With PW91, we obtain for L12 TaCo3 (space group Pm-3m) an electronic density of states near the Fermi level (within about 0.2 eV) of 0.904 states/eV per atom and an average Fermi velocity of 2.646 10⁵ m/s.
With DFT (PBE), we obtain for Hf1 N4 Nb1 Ti2 (space group Pmm2) (pressurized to 3 GPa) an electronic density of states near the Fermi level (within about 0.2 eV) of 0.397 states/eV per atom.
Calculations on C1 Pb3 (space group P-4m2) with DFT (PBE) yield an electronic density of states near the Fermi level (within about 0.2 eV) of 0.512 states/eV per atom and an average Fermi velocity of 6.609 10⁵ m/s.
Calculations on Ti (space group P6/mmm) (+1% axial strain in the [11-20] direction) with WC yield an electronic density of states near the Fermi level (within about 0.2 eV) of 0.996 states/eV per atom and an average Fermi velocity of 2.163 10⁵ m/s.